Computed values

ZrNi2Al (P63/mmc, no. 194) was studied in MACE-MPA-0 (machine-learned potential), where its enthalpy of formation equals -0.64 eV/atom.